Calculated properties

When a (0001)-oriented film of MgGa2 (~10 Å thick, outermost Ga replaced by Al) is calculated with TASK (remark: doubtful), the density of states N(E) averaged over approximately EF ± 0.2 eV is 0.392 states/eV per atom.

When TiTa6Nb2 (P-3m1) is calculated with r²SCAN+D3(BJ), the density of states N(E) averaged over approximately EF ± 0.2 eV is 1.325 states/eV per atom.

When MnGaSn (I4/mmm) is calculated with HSE, the density of states N(E) averaged over approximately EF ± 0.2 eV is 0.351 states/eV per atom, the spin polarization near the Fermi level is -30.25 % and the maximum atom-resolved spin moment is 3.722 μ_B.

When the (010) surface of Mg2NiGa3 (Cmcm) (8.5 Å film) is calculated with HSE12 (remark: doubtful), the density of states N(E) averaged over approximately EF ± 0.2 eV is 0.283 states/eV per atom.

We ran GGA-PBEsol on Ca2Cu3Zn(10-10) surface (P63/mmc) (4.6 Å thick film) and found that its density of states N(E) averaged over approximately EF ± 0.2 eV is 0.588 states/eV per atom.

We ran r²SCAN on RhPdNiAl(110) surface (F-43m) (4.2 Å thick film) and found that its density of states N(E) averaged over approximately EF ± 0.2 eV is 0.797 states/eV per atom, its spin polarization near the Fermi level is -51.10 % and its maximum atom-resolved spin moment is 1.023 μ_B.

When W2IrRh(110) surface (P4/mmm) (3.9 Å thick film) is calculated with r²SCAN+SOC (remark: doubtful), the density of states N(E) averaged over approximately EF ± 0.2 eV is 0.921 states/eV per atom.

When Zr2Sn (I4/mcm) is calculated with HISS, the density of states N(E) averaged over approximately EF ± 0.2 eV is 0.271 states/eV per atom.

When Au4Si(110) surface (I-42m) (4.0 Å thick film) is calculated with r²SCAN, the density of states N(E) averaged over approximately EF ± 0.2 eV is 0.207 states/eV per atom.

We ran r²SCAN+SOC on Y3CuAl3Si2 (P-62m) and found that its density of states N(E) averaged over approximately EF ± 0.2 eV is 0.413 states/eV per atom.

When a (010)-oriented film of Ba5ZnIn2 (roughly 7 angstroms thick, using the ordered phase's crystallographic axes, outermost barium atoms replaced by calcium) is calculated with GGA-PBEsol, the density of states N(E) averaged over approximately EF ± 0.2 eV is 0.777 states/eV per atom.

We ran HSE on Ta3Ru4Al(11-20) surface (R-3m) (10.9 Å thick film) and found that its density of states N(E) averaged over approximately EF ± 0.2 eV is 0.336 states/eV per atom.

We ran r²SCAN+rVV10 on Au2Ag6Sb(010) surface (Immm) (8.7 Å thick film) and found that its density of states N(E) averaged over approximately EF ± 0.2 eV is 0.283 states/eV per atom.

We ran GGA-PBEsol on ZrNbMn2(110) surface (Fm-3m) (8.7 Å thick film) and found that its density of states N(E) averaged over approximately EF ± 0.2 eV is 0.981 states/eV per atom, its spin polarization near the Fermi level is -43.86 % and its maximum atom-resolved spin moment is 1.888 μ_B.

We ran optB88-vdW on BaAsF (Cmcm) (remark: doubtful) and found that its density of states N(E) averaged over approximately EF ± 0.2 eV is 0.171 states/eV per atom.

We ran HISS on Ru2Ni3Al5(100) surface (Cmmm) (6.1 Å thick film) and found that its density of states N(E) averaged over approximately EF ± 0.2 eV is 0.365 states/eV per atom.